Calculated properties

Crystal	Space group	Method	Result
In5Ca	Cmmm, No. 65	r2SCAN	resistivity–mean free path product along the worst axis 17.9 ×10⁻¹⁶ Ω m²
IrCo2V	P4/mmm, No. 123	r2SCAN	resistivity–mean free path product along the worst axis 10.7 ×10⁻¹⁶ Ω m²; spin polarization P of the electric current -39 %
AlSrSi	P-6m2, No. 187	r2SCAN	resistivity–mean free path product along the worst axis 28.7 ×10⁻¹⁶ Ω m²
Al4Ru	Cm, No. 8	r2SCAN	resistivity–mean free path product along the worst axis 30.8 ×10⁻¹⁶ Ω m²
PtY6Te3Se2	C2/m, No. 12	r2SCAN+rVV10	resistivity–mean free path product along the worst axis 46.3 ×10⁻¹⁶ Ω m²; spin polarization P of the electric current -4 %
YSr2S3	P-3m1, No. 164	r2SCAN	resistivity–mean free path product along the worst axis 133 ×10⁻¹⁶ Ω m²
Ga4Au3PdSr2	P-4m2, No. 115	r2SCAN	resistivity–mean free path product along the worst axis 32.2 ×10⁻¹⁶ Ω m²
Bi2Sr4N	Cmmm, No. 65	r2SCAN+rVV10	resistivity–mean free path product along the worst axis 81.8 ×10⁻¹⁶ Ω m²
Ba2SrMg	P4mm	r2SCAN	resistivity–mean free path product along the worst axis 72.6 ×10⁻¹⁶ Ω m²; spin polarization P of the electric current 18 %
Pt7ScSr2P3	I-4m2, No. 119	r2SCAN	resistivity–mean free path product along the worst axis 113 ×10⁻¹⁶ Ω m²
SnGa6AgCa2	P-4m2, No. 115	r2SCAN	resistivity–mean free path product along the worst axis 90.1 ×10⁻¹⁶ Ω m²
AuAg3Sc	Cm, No. 8	r2SCAN	resistivity–mean free path product along the worst axis 18.4 ×10⁻¹⁶ Ω m²
Mn3Nb2Sc	P4/mmm, No. 123	r2SCAN	resistivity–mean free path product along the worst axis 31.5 ×10⁻¹⁶ Ω m²; spin polarization P of the electric current 36 %
Pt5Ge2	P4/mmm	r2SCAN	resistivity–mean free path product along the worst axis 53.2 ×10⁻¹⁶ Ω m²
CuPd8Si2	Immm, No. 71	r2SCAN	resistivity–mean free path product along the worst axis 17.0 ×10⁻¹⁶ Ω m²
YMgPd4Al2	R-3m	r2SCAN	resistivity–mean free path product along the worst axis 15.0 ×10⁻¹⁶ Ω m²